Within PBEsol, a neutral Co interstitial in intermetallic HfCoAl2 [P4/mmm] (32-atom supercell, referenced to the pure elements) is found to have a formation energy of 2.3 eV.
Within MACE-MPA-0 (machine-learned potential), a neutral Rh vacancy in intermetallic HfRhNi2 [P4/mmm] (32-atom supercell, referenced to the pure elements) is found to have a formation energy of 2.2 eV.
A neutral Nb-on-Au antisite in niobium gold zinc carbide (Nb4AuZnC2) [P-6m2] (32-atom supercell, referenced to the pure elements) was studied in r2SCAN, where its formation energy equals 0.6 eV.
Within PBEsol, a neutral Au vacancy (next to 6 Bi and 2 Rh) in intermetallic RhAu2Bi4 [C2/m] (28-atom supercell, referenced to the pure elements) is found to have a formation energy of 0.5 eV.
Within PBEsol, a neutral Ba vacancy in barium iron nickel phosphide (BaFeNiP2) [C2] (30-atom supercell, referenced to the pure elements) is found to have a formation energy of 2.9 eV.
Within LDA, a neutral S vacancy (next to 2 Ca and 4 Pb) in calcium lead sulfide (CaPb4S5) [I4/m] (40-atom supercell, referenced to the pure elements) is found to have a formation energy of 3.0 eV.
A neutral Al vacancy in intermetallic LaScAl2 [Fm-3m] (64-atom supercell, referenced to the pure elements) was studied in rev-vdW-DF2 (remark: doubtful: it includes the strain energy of another functional's geometry), where its formation energy equals 1.0 eV.
Within HSE06, a neutral Ga-on-Co antisite (next to 3 Ga and 6 Zr) in intermetallic Zr3Co2Ga4 [P-6] (27-atom supercell, referenced to the pure elements) (remark: doubtful: it includes the strain energy of another functional's geometry) is found to have a formation energy of -0.9 eV.
A neutral Ru-on-Zr antisite in intermetallic Zr2RuGa3 [P63/mmc] (36-atom supercell, referenced to the pure elements) was studied in PET-MAD-S 1.6 (machine-learned potential), where its formation energy equals 1.5 eV.
Within PET-OMAD-S (machine-learned potential), a neutral Pt vacancy in intermetallic CaPtGa [P-6m2] (36-atom supercell, referenced to the pure elements) is found to have a formation energy of 1.9 eV.
Within optB88-vdW, a neutral H interstitial in Mg3AlB8 [P6/mmm] (48-atom cell, from the pure elements) (remark: doubtful: it includes the strain energy of another functional's geometry) is found to have a formation energy of 0.9 eV.
Within HSE06+D3(BJ), a neutral S vacancy (site 3 of 3) in In7GaSe5S3 [P3m1] (48-atom supercell, referenced to the pure elements) (remark: doubtful: it includes the strain energy of another functional's geometry) is found to have a formation energy of 3.1 eV.
Within HSE06, a neutral Se interstitial in cadmium mercury zinc selenide (CdHgZn6Se8) [P-42m] (32-atom supercell, referenced to the pure elements) (remark: doubtful: it includes the strain energy of another functional's geometry) is found to have a formation energy of 2.1 eV.
Within rVV10, a neutral Se vacancy (next to 2 Hf and 1 Te) in HfTeSe4 [C2/m] (36-atom supercell, referenced to the pure elements) is found to have a formation energy of 1.5 eV.
Within r2SCAN, a neutral H interstitial in GeSb2S4 [R3m] (28-atom cell, from the pure elements) (remark: doubtful: it includes the strain energy of another functional's geometry) is found to have a formation energy of 0.6 eV.
A neutral In vacancy (site 5 of 7) in In7GaP7As [Pm] (32-atom cell, from the pure elements) was studied in MS-PBEl (remark: doubtful: it includes the strain energy of another functional's geometry), where its formation energy equals 3.9 eV.